compound; space group; case; method; strain normal to the (0001) plane [%]
CdGeP2; #160; +1.5% (0001) biaxial strain; PBEsol; -0.989
paraelectric LiNbO3; -; -1% (0001) biaxial strain; PBE; 0.750
BaSr2Ti3O9; #164; +1% (0001) biaxial strain; r2SCAN; -0.563
K2NaCl3; #164; +1.5% (0001) biaxial strain; PBEsol; -1.439